Within HSE06, Pb6SnS7 [R-3m, No. 166] is found to have a calculated bandgap of 0.65 eV. Within HSE06, CaYPd4Ga2 [P-6m2, No. 187] is found to have a calculated bandgap of 0.00 eV. Within LDA, Ti3GeO8 [P-4m2, No. 115] is found to have a calculated bandgap of 1.85 eV. Within mTASK, Cu2ZrCl6 [R3, No. 146] is found to have a calculated bandgap of 2.13 eV. Within HSE06, AuCrS2 [R-3m] is found to have a calculated bandgap of 1.90 eV. Within PBEsol, Ca2LaTaO6 [R-3, No. 148] is found to have a calculated bandgap of 3.82 eV. Within r²SCAN, BaMnGe [P4/nmm] is found to have a calculated bandgap of 0.00 eV. Within HSE06, La3AuS6 [P-1, No. 2] ((001) plane strained biaxially by -3.6%, remaining dimensions unchanged) is found to have a calculated bandgap of 1.55 eV.